DFT results

BH₂ adsorbed on Rh(211) precovered with 1.7 hfac per nm², 1.78 nm² cell, hfac: hexafluoroacetylacetonate | r2SCAN+rVV10//rev-vdW-DF2 (remark: the same calculation in rev-vdW-DF2 missed its lab check on clean surfaces; the layer has a lower arrangement that the search missed; the search may have missed a lower arrangement of the layer; the slab's lower magnetic state isn't used; the clean surface's cell may differ in width) | ΔE_ads relative to the clean surface (positive = weaker adsorption): 0.11 eV
COOH adsorbed on Ru(0001) precovered with 0.6 cymene per nm², 1.59 nm² cell, cymene: p-cymene | optB88-vdW//rev-vdW-DF2 (remark: the same calculation in rev-vdW-DF2 missed its lab check on clean surfaces; the clean surface's cell may differ in width) | ΔE_ads relative to the clean surface (positive = weaker adsorption): -0.14 eV
SiH₂Cl₂ on Si-terminated Mo₃Si(110) with 8.9 Cl atoms per nm² preadsorbed, slab area 1.35 × 10⁻¹⁴ cm² per cell | RPBE//rev-vdW-DF2 (remark: the same calculation in rev-vdW-DF2 missed its lab check on clean surfaces; it may split as it lands; an adsorbed state may be short-lived; it binds differently on the clean surface) | ΔE_ads relative to the clean surface (positive = weaker adsorption): 0.88 eV
adsorbed HCl on Mo(321) with preadsorbed Cl at 7.2 atoms/nm², slab area 1.11 × 10⁻¹⁴ cm² per cell | RPBE//rev-vdW-DF2 (remark: the same calculation in rev-vdW-DF2 missed its lab check on clean surfaces; an adsorbed state may be short-lived; it binds differently on the clean surface) | ΔE_ads relative to the clean surface (positive = weaker adsorption): 0.09 eV
NbF₅ on Si-terminated NbSi₂(101̄2) with 7.8 Cl atoms per nm² preadsorbed, slab area 1.53 × 10⁻¹⁴ cm² per cell | r2SCAN+rVV10//rev-vdW-DF2 (remark: the same calculation in rev-vdW-DF2 missed its lab check on clean surfaces; the surface itself rearranges; the layer rearranges into a lower form than its reference; a ligand has nearly left the adsorbed molecule; the layer has a lower arrangement that the search missed; it binds differently on the clean surface) | ΔE_ads relative to the clean surface (positive = weaker adsorption): 0.41 eV
TaCl₅ adsorbed on the Al-terminated (110) face of Al₃Ta after preadsorption of 7.2 CH₃ species per nm², slab area 1.4 × 10⁻¹⁴ cm² per cell | rev-vdW-DF2 (remark: this method missed its lab check on clean surfaces; an adsorbed state may be short-lived; the layer has a lower arrangement that the search missed; it binds differently on the clean surface) | ΔE_ads relative to the clean surface (positive = weaker adsorption): 1.83 eV
Mo((CH3)3CN)2(N(CH3)2)2 adsorbed on Si-terminated tetragonal MoSi2(112) precovered with 3.6 I per nm², slab area 1.65 × 10⁻¹⁴ cm² per cell | r2SCAN+rVV10//rev-vdW-DF2 (remark: the same calculation in rev-vdW-DF2 missed its lab check on clean surfaces; it binds differently on the clean surface) | ΔE_ads relative to the clean surface (positive = weaker adsorption): 0.36 eV
AlH3(N(CH3)3) adsorbed on Al/Sc-terminated Al3Sc(111) precovered with 5.2 I per nm², 1.16 nm² cell | RPBE//rev-vdW-DF2 (remark: the same calculation in rev-vdW-DF2 missed its lab check on clean surfaces; the layer rearranges into a higher form than its reference, and a lower one may exist; an adsorbed state may be short-lived; it may split as it lands) | ΔE_ads relative to the clean surface (positive = weaker adsorption): 0.86 eV